Simulation summary

WC gives a two-dimensional (2D) nanosheet of HfO2 (strained +1.2% along both in-plane axes) a VBM depth below vacuum of 8.01 eV.
PBEsol gives a two-dimensional (2D) nanosheet of Mo3SSe3Te2 (strained +0.5% along both in-plane axes) (remark: doubtful) a VBM depth below vacuum of 5.30 eV.
optB88-vdW predicts that a sheet of Sn3S2Se4 (-0.8% biaxial strain in its plane) (remark: doubtful) has a VBM depth below vacuum of 6.17 eV.
LDA predicts that a two-dimensional (2D) nanosheet of HfS2 has a VBM depth below vacuum of 6.41 eV.
PBE predicts that a two-dimensional (2D) nanosheet of MoSe2 (lattice parameters set to MoS2 values) has a VBM depth below vacuum of 5.15 eV.
r2SCAN predicts that a sheet of TiPtS3Se (remark: doubtful) has a VBM depth below vacuum of 6.32 eV.
PBE predicts that a sheet of SnPtSe4 (+3% biaxial strain in its plane) has a VBM depth below vacuum of 5.69 eV.
PBEsol gives a two-dimensional (2D) nanosheet of LaOBiS2 (strained +3% along both in-plane axes) a VBM depth below vacuum of 5.51 eV.
HSE06 gives a two-dimensional (2D) nanosheet of ZrTiSn2Se8 (lattice parameters set to ZrTiSn2S8 values) a VBM depth below vacuum of 5.79 eV.
LDA predicts that a two-dimensional (2D) nanosheet of In2TeSe (strained +2% along both in-plane axes) has a VBM depth below vacuum of 5.44 eV.
PBEsol gives a two-dimensional (2D) nanosheet of GaS (lattice parameters set to GaSe values) a VBM depth below vacuum of 6.04 eV.
revPBE+D3(BJ) predicts that a two-dimensional (2D) nanosheet of ZnCl2 (strained -2% along both in-plane axes) has a VBM depth below vacuum of 7.57 eV.
LDA gives a two-dimensional (2D) nanosheet of InGaS2 (remark: doubtful) a VBM depth below vacuum of 6.26 eV.
WC gives a sheet of WMoSe4 (+2.25% uniaxial strain in its plane, at right angles to a shortest lattice vector) a VBM depth below vacuum of 5.30 eV.
r2SCAN predicts that a two-dimensional (2D) nanosheet of V2Se3Te (strained -2.4% along both in-plane axes) (remark: doubtful) has a VBM depth below vacuum of 4.83 eV.
HSE06@PBE predicts that a two-dimensional (2D) nanosheet of Ge2SSe (strained +1.2% along both in-plane axes) has a VBM depth below vacuum of 5.06 eV.